Computed values

We ran r²SCAN on TaN (P-6m2) (WC-type structure, in shear on (11-20) along [0001], other stresses relaxed) and found that its length of the most stretched Ta–N bond at 0% shear strain is 2.226 Å, its length of the most stretched Ta–N bond at 1.4% shear strain is 2.239 Å, its length of the most stretched Ta–N bond at 3.5% shear strain is 2.261 Å, its length of the most stretched Ta–N bond at 7% shear strain is 2.301 Å, its length of the most stretched Ta–N bond at 10.5% shear strain is 2.345 Å and its length of the most stretched Ta–N bond at 14% shear strain is 2.393 Å.
We ran r²SCAN-D4//ωB97X-D3(BJ) on the gas-phase dissociative electron attachment e⁻ + WCl5(NHtBu) → WCl5⁻ + NHtBu (remark: not checked against measurements) and found that its thermodynamic energy threshold E_thr at 0 K is -0.88 eV.
When atomic H adsorbed on Ni/Si-terminated NiSi(111) precovered with 1.7 CH2CHCH2 per nm² (1.16 nm² cell) is calculated with rev-vdW-DF2, the Bader charge on the adsorbate (net) is -0.64 e, the work function change upon adsorption, ΔΦ is 0.01 eV and the highest harmonic wavenumber of the adsorbate is 2006 1/cm.
We ran optB86b-vdW on a GaSe-type Ga2SSe homobilayer with S-terminated inner faces and Se-terminated outer faces in AbbA BccB stacking, Ga pairs in the middle of each layer (stacking sequence read from the bottom up, capital letters denote anions) (remark: not checked against measurements) and found that its potential step (top vacuum minus bottom vacuum) is -8.4 mV, its interlayer shear mode of rigid layers is 15.5 1/cm, its interlayer breathing frequency ωLB in the rigid-layer model is 27.6 1/cm and its ⟨φ⟩_top − ⟨φ⟩_bottom (layer averages of the electrostatic potential at the atoms) is -9.0 mV.
We ran HISS on Ta_Hf–Ba_Hf in monoclinic hafnium(IV) oxide (P21/c) (total spin moment of 0 μB in the -1 charge state and 1 μB in the -2 charge state) (remark: the host also self-traps holes; such values missed their lab check) and found that its PL FWHM (0 K, hole capture, initial charge -2) is 0.51 eV.
When gaseous TaS2 (name: tantalum disulfide) is calculated with G0W0@ωB97X-D3(BJ)//ωB97X-D3(BJ) (remark: not checked against measurements), the IE of occupied level 7, numbered from the top with degenerate levels merged is 11.3 eV, the IE of occupied level 8, numbered from the top with degenerate levels merged is 20.1 eV and the IE of occupied level 9, numbered from the top with degenerate levels merged is 20.3 eV.
When a Ga atom (with a share of the trapped electrons; neighbours O at 1.87, 1.88 and 1.95 Å; nearest metal In at 2.68 Å; 1.64 Å from the defect) at an O vacancy (charge 0; the missing O was bonded to 1 In and 2 Ga; nearest metals Ga at 1.6 Å, In at 1.7 Å, Ga at 2.2 Å, Zn at 2.9 Å and In at 3.1 Å) in amorphous multicomponent oxide with In, Ga and Zn cations in a mole ratio of 2:3:1 is calculated with LAK on r²SCAN geometries (remark: such values missed their lab check; a learned potential made the glass), the ⁷¹Ga C_Q is 17.9 MHz and the electric field gradient asymmetry parameter is 0.82.
When F at the coincidence interface of Ru(0001) with β-Si3N4(0001) (one solute atom per 1.58 nm², matched at 25:3 surface cells, rotated by 30°, Si3N4 strained by 2.6% and 2.6%) is calculated with RPBE (remark: not checked against measurements; an idealized interface, with no sites tried inside the Si3N4), the segregation energy at the most stable site, relative to a substitutional site in bulk Ru (negative = favorable segregation) is -4.03 eV.
We ran RPBE//r²SCAN+rVV10 on the reaction NH2(surface) + 1/2 Cl2(g) → Cl(surface) + 1/2 N2(g) + H2(g) on GaN(10-10), with one NH2 on each top Ga and one H on each top N, after replacing 6.1 NH2 per nm² by Cl (0.99 nm² cell) (remark: not checked against measurements) and found that its mean energy change of the reaction on going from zero to this coverage is -0.94 eV.
We ran HSE06 at r²SCAN's lattice on P_Si–B_Si in zinc blende carborundum (3C polytype, charge 0, Cs symmetry, local vibrational mode: the 3rd highest of 4, in a phonon gap) (remark: its lab check passed, but had no case like this) and found that its harmonic vibrational frequency is 713 1/cm.
We ran transition-state theory with Eckart tunneling on r²SCAN-D4//ωB97X-D3(BJ) on the gas-phase reaction MoCp2 + Si(NH2)(OSiH3)3 → MoH(NHSi(OSiH3)3)Cp2 (second reactant: a molecular model of an amino group on oxide; surface modeled: silicon oxynitride) (remark: not checked against measurements; needs a change of spin, so may be far slower; another path, which needs no crossing of spins, may set the rate) and found that its log10 of the HPL rate coefficient (cm³ molecule⁻¹ s⁻¹) on the singlet PES at 100 °C is -21.2, its log10 of the HPL rate coefficient (cm³ molecule⁻¹ s⁻¹) on the singlet PES at 200 °C is -20.6, its log10 of the HPL rate coefficient (cm³ molecule⁻¹ s⁻¹) on the singlet PES at 300 °C is -20.1 and its log10 of the HPL rate coefficient (cm³ molecule⁻¹ s⁻¹) on the singlet PES at 400 °C is -19.7.
We ran harmonic transition-state theory on optB88-vdW//rev-vdW-DF2 on the decomposition of adsorbed CoH(PF3)4 to adsorbed CoH(PF3)3 and PF3 over Co/Si-terminated CoSi(100) with 14.1 preadsorbed silicon atoms per square nanometer (1.56 nm² surface supercell) (remark: the same calculation in rev-vdW-DF2 missed its lab check on clean surfaces' barriers; may be too fast, as any rise to the separated fragments isn't counted) and found that its log10 k_fwd (s⁻¹) at 200 °C is -1.1, its log10 k_fwd (s⁻¹) at 300 °C is 1.1, its log10 k_fwd (s⁻¹) at 400 °C is 2.7 and its log10 of the reaction probability per gas-surface collision at 300 °C is -9.4.